We ran r2SCAN on CaLaPt₂In₄ (space group Amm2) and found that its mean interband ε2 from 800 to 2500 nm is 31.

We ran r2SCAN+rVV10 on Rb2OsBr6 (space group I4/mmm) and found that its electron density of states mass is 7.4 m_e, its effective density of conduction states at 300 K is 5.1e+20 per cm³, its distance to the next conduction band of its spin is 0.00 eV, its hole mass is 2.1 m_e, its hole density of states mass is 3.2 m_e and its effective density of valence states at 300 K is 1.5e+20 per cm³.

When Na₂SrP₂S₆·8H₂O (space group C2/c) is calculated with r2SCAN+rVV10, the electrons per atom (filled shells, H 1s) is 0.4, the band centre from the valence band top (filled shells, H 1s) is -7.61 eV, the electrons per atom (filled shells, P 3p) is 2.1, the band centre from the valence band top (filled shells, P 3p) is -4.35 eV, the electrons per atom (filled shells, O 2p) is 5.0 and the band centre from the valence band top (filled shells, O 2p) is -4.88 eV.

When TiGeO4 (space group Cmmm) is calculated with r2SCAN, the shear modulus is 134 GPa, the Young's modulus is 338 GPa, the Poisson ratio is 0.27, the density is 5.17 g/cm³, the hydrostatic bulk modulus is 236 GPa and the universal anisotropy index is 1.5.

When C₁₅H₁₅MnN₄O₅ (space group P1̄) is calculated with r2SCAN+rVV10, the distance to the next valence band is 0.00 eV.

We ran r2SCAN on La₂Co₉Al (space group Cmmm) and found that its net magnetic moment is 1.1 μB/atom.

When Li₂CrO₂ (space group Immm) is calculated with r2SCAN, the Neel temperature is 280 K, the mean field temperature is 622 K, the Curie Weiss temperature is -557 K, the magnon bandwidth is 90 meV and the fastest magnon speed is 40 km/s.

We ran r2SCAN+U+rVV10 shifted to the HSE06 gap on Fe(BF₄)₂ (space group C2/m) and found that its refractive index at 589 nm (along b) is 1.39, its refractive index at 589 nm (at 49° from c) is 1.41 and its refractive index at 589 nm (at 36° from a) is 1.42.